Computed values

## K₂TlCl₃ in Immm
HSE06 results
softest optical mode frequency at q = 0 (negative if unstable): 41.72 1/cm

## BaMgBiF in P4/nmm
PBEsol results
remark: doubtful
static relative permittivity: 17

## RbTaO3 in Cmmm
MS2 results
remark: doubtful: it includes the strain energy of another functional's geometry
enthalpy of formation: -2.7 eV atom⁻¹

## TaS₂IBr in P-1
r²SCAN+D3(BJ)-ATM results
theoretical bandgap energy: 1.6 eV

## Sr₂YBiO₆ in C2/m
LDA results
mean atomic volume: 14 Å³/atom

## In₄AlN₂P₃ in R3m
r²SCAN+SOC results
theoretical bandgap energy: 0.0 eV

## Pt₄Pb in I4/m
HSE06 results
softest optical mode frequency at q = 0 (negative if unstable): 79.19 1/cm

## Pb₃P₄ in P-43m
PBEsol results
mean density of states in a window of roughly ±0.2 eV centred on E_F: 0.166 states/eV per atom
Hill shear modulus: 17.10 GPa
isotropic Young's modulus in the Voigt–Reuss–Hill (VRH) scheme: 40.37 GPa
C11: 39.06 GPa
C12: 12.07 GPa
C44: 20.03 GPa

## CaV₂PdO₈ in P-3, on the lattice of BaV2PdO8
r²SCAN+D3(BJ)-ATM results
remark: without LO-TO splitting
highest phonon wavenumber at q = 0 (without LO–TO splitting): 937 1/cm

## LaPt in Cmcm
HISS results
mean density of states in a window of roughly ±0.2 eV centred on E_F: 0.576 states/eV per atom
average band velocity magnitude at E_F: 6.570 10⁵ m/s

## VFeSb in F-43m, -0.8% biaxial strain in the (001) plane
PBEsol results
strain energy: 2.234 meV atom⁻¹
mean in-plane stress σ_∥ (positive = tensile): -2.837 GPa

## Mo3Cu in P2/m
WC results
mean density of states in a window of roughly ±0.2 eV centred on E_F: 0.773 states/eV per atom
average band velocity magnitude at E_F: 4.029 10⁵ m/s

## ordered Sc₀.₂₅Ga₀.₂₅Al₀.₅N in P2/m
DD-r²SCANH results
theoretical min. direct gap: 3.280 eV

## PdPt₂Sb₂ in R-3m, +2% uniaxial strain along [1-100], other dimensions held
r2SCAN results
remark: without LO-TO splitting
highest phonon wavenumber at q = 0 (without LO–TO splitting): 175 1/cm

## ordered Mg₀.₅Zn₀.₂₅Cd₀.₂₅Te in Pm, +2.4% biaxial strain in the (001) plane, other dimensions held
OFR2 results
theoretical min. direct gap: 1.589 eV

## ZnAlAsSe in R3m
PBEsol results
mean atomic volume: 23 Å³/atom

## GaSe in C2/m, on the lattice of GaTe
PET-MAD-S 1.6+D3(BJ) (machine-learned potential) results
remark: without LO-TO splitting
highest phonon wavenumber at q = 0 (without LO–TO splitting): 298 1/cm
lab value: unstrained GaSe (ε, P-6m2): highest zone-centre phonon 308.6 cm⁻¹ (298 K, A1' mode, Raman)

## SrCaAu₂Zn in Imm2, -1% uniaxial strain along [001]
PBEsol results
mean atomic volume: 24 Å³/atom

## Al2AsSb in P3m1, -1% biaxial strain in the (0001) plane
PBE0 results
theoretical min. direct gap: 1.640 eV

## Mg₂ZnIn₂Se₆ in P1
PBEsol results
compression modulus: 34 GPa

## 2H-WS2 in P63/mmc, +4.5% shear strain between [0001] and [1-100]
HSE06+D3 results
softest optical mode frequency at q = 0 (negative if unstable): 15.63 1/cm

## ordered In₀.₅Ga₀.₅Se₀.₅S₀.₂₅Te₀.₂₅ in Cm
r²SCAN+D3(BJ) results
crystal density: 5.148 g/cm³
⟨d_NN⟩: 2.505 Å
a: 16.66 Å
cell parameter along the b axis: 3.929 Å
unit cell dimension c: 6.834 Å
lattice parameter β (conventional cell): 98.08 degrees

## TaRh₂Cu in Fm-3m
r²SCAN-L results
mean atomic volume: 14 Å³/atom

## NbCo₄Al₅ in P4/mmm
MACE-MPA-0 (machine-learned potential) results
C44: 137.4 GPa
Poisson's ratio ν_H in the Hill approximation: 0.267
aggregate compressional wave velocity V_P: 7.269 km s⁻¹
transverse wave speed c_T in a polycrystalline solid: 4.097 km s⁻¹
θ_D from the mean sound velocity: 583.8 K